Computed values

Within r2SCAN meta-GGA, a (100) slab of Co3In2Sn2 (Immm) is found to have a surface energy of 0.98 J m⁻². The (001) surface of IrCu3 (Pnma) was studied in r2SCAN meta-GGA, where its surface energy equals 2.08 J m⁻². A (31-1) slab of V5Pt (C2/m) was studied in r2SCAN meta-GGA, where its surface energy equals 2.99 J m⁻². The (010) surface of Mg3ZnS4 (Pmn21) was studied in r2SCAN meta-GGA, where its surface energy equals 0.55 J m⁻². A (31-1) slab of Bi2O2(SO4) (C2/c) was studied in r2SCAN meta-GGA, where its surface energy equals 0.46 J m⁻². Within r2SCAN meta-GGA, a (130) slab of Ti4CN2 (Cmcm) is found to have a surface energy of 2.05 J m⁻². The (20-21) surface of hexagonal FeGe (P6/mmm) was studied in r2SCAN meta-GGA, where its surface energy equals 1.38 J m⁻². Within r2SCAN meta-GGA, a (22-1) slab of clinopyroxene CoGeO3 is found to have a surface energy of 1.03 J m⁻².